Calculated properties

1. reaction Rh(acac)(cod)* → Rh(cod)* + acac* on Rh(211) precovered with 7.3 CO per nm², 1.78 nm² cell, acac: acetylacetonate, cod: 1,5-cyclooctadiene: harmonic transition-state theory on optB88-vdW//rev-vdW-DF2 (remark: the same calculation in rev-vdW-DF2 missed its lab check on clean surfaces' barriers; no saddle, and the path may rise further; may be too fast, as any rise to the separated fragments isn't counted) log10 of the forward rate constant in s⁻¹ (200 °C) 6.4, log10 of the forward rate constant in s⁻¹ (300 °C) 7.5, log10 of the forward rate constant in s⁻¹ (400 °C) 8.3, log10 of the reaction probability per collision from the gas (300 °C, if the layer doesn't block it) 0.0
2. surface reaction Ir(CH₂CHCH₂)₃_ads → Ir(CH₂CHCH₂)₂(CH₂CHCH)_ads + H_ads on Ir(211) with 2.2 × 10¹⁴ cm⁻² of preadsorbed CH₂CHCH₂, 1.82 nm² cell: harmonic transition-state theory on r2SCAN+rVV10//rev-vdW-DF2 (remark: the same calculation in rev-vdW-DF2 missed its lab check on clean surfaces' barriers; may be too fast, as any rise to the separated fragments isn't counted) log10 of the forward rate constant in s⁻¹ (200 °C) 11.6, log10 of the forward rate constant in s⁻¹ (300 °C) 11.9, log10 of the forward rate constant in s⁻¹ (400 °C) 12.1, log10 of the reaction probability per collision from the gas (300 °C, if the layer doesn't block it) 0.0